Task: estimate the PBEsol result for rhombohedral Y$_{4}$AuCu$_{2}$Zn (space group R-3m).
Answer: lowest q = 0 optical phonon frequency ν$_{opt}$ (minus sign if imaginary) 56.51 cm^-1

Task: estimate the PBEsol result for Ca2ScO3 (space group Immm).
Answer: lowest q = 0 optical phonon frequency ν$_{opt}$ (minus sign if imaginary) 204.7 cm^-1

Task: estimate the PBEsol result for hexagonal TaMoSi (space group P-62m).
Answer: lowest q = 0 optical phonon frequency ν$_{opt}$ (minus sign if imaginary) 92.47 cm^-1

Q: What does PBEsol give for tetragonal TaNb$_{4}$Si$_{3}$ (space group I4/mcm)?
A: The lowest q = 0 optical phonon frequency ν$_{opt}$ (minus sign if imaginary) is 108.1 cm^-1.

Q: What does PBEsol give for monoclinic Ba$_{3}$LaS$_{4}$ (space group P2/c)?
A: The lowest q = 0 optical phonon frequency ν$_{opt}$ (minus sign if imaginary) is 69.73 cm^-1.

Task: estimate the PBEsol result for rhombohedral MgFe$_{6}$Ge$_{4}$ (space group R-3m).
Answer: lowest q = 0 optical phonon frequency ν$_{opt}$ (minus sign if imaginary) 82.09 cm^-1

Q: What does PBEsol give for Au8In (space group C2/m)?
A: The lowest q = 0 optical phonon frequency ν$_{opt}$ (minus sign if imaginary) is 54.38 cm^-1.

Q: What does PET-OMat-S (machine-learned potential) give for Y2Ge3 (space group Immm)?
A: The lowest q = 0 optical phonon frequency ν$_{opt}$ (minus sign if imaginary) is 87.72 cm^-1.